Q: What does r2SCAN+U give for EuMnSbF [P4/nmm, no. 129]?
A: The asymptotic Curie temperature is -465 K.

Task: estimate the r2SCAN meta-GGA result for Tl₃PdF₆ [I4/m, no. 87].
Answer: enthalpy of formation -1.78 eV atom⁻¹

Task: estimate the r2SCAN meta-GGA result for Fe₃IrP₂ [Pmc2₁, no. 26].
Answer: Fe 3d orbital occupancy per atom 6.9, centroid of the occupied Fe 3d PDOS (E_F = 0) -2.46 eV, Ir 5d orbital occupancy per atom 7.9, centroid of the occupied Ir 5d PDOS (E_F = 0) -3.75 eV, P 3p orbital occupancy per atom 3.6 and centroid of the occupied P 3p PDOS (E_F = 0) -6.02 eV

Task: estimate the r2SCAN+rVV10 result for La₆GaTe₅ [C2/m, no. 12].
Answer: average net Bader charge per La atom 1.50 e, average net Bader charge per Ga atom -1.95 e and average net Bader charge per Te atom -1.41 e